First-principles data

r2SCAN+rVV10 predicts that one Si atom on free-standing graphene with a divacancy rebuilt as three pentagons and three heptagons (at the transition state for passing through) (remark: bonds of the sheet break open) has a distance from the sheet's mid-plane of 1.06 Å, a Bader charge of Si of 2.00 e, a magnetic moment in the PAW sphere of Si of 0.00 μB, a shortest distance from the guest Si to the sheet's C of 1.86 Å, a largest displacement of an atom of the sheet of 0.83 Å and a deformation energy of the sheet of 7.15 eV.
r2SCAN+rVV10 gives Ta adatom on a free-standing 1T-SnS2 monolayer with a nearest-neighbour S divacancy across the layer, one vacancy in the top and one in the bottom face (TS for passing through the sheet) a distance from the sheet's mid-plane of 1.28 Å and a Hirshfeld moment of Ta of 0.29 μB.
r2SCAN+rVV10 predicts that single Zn atom on unsupported 1H-phase MoTe2 monolayer with one Mo atom removed (at its most stable site) has a distance from the sheet's mid-plane of 0.00 Å, a Bader charge of Zn of 0.57 e, a Hirshfeld moment of Zn of 0.06 μB, a net spin moment of 4 μB and a shortest Zn-Te distance of 2.74 Å.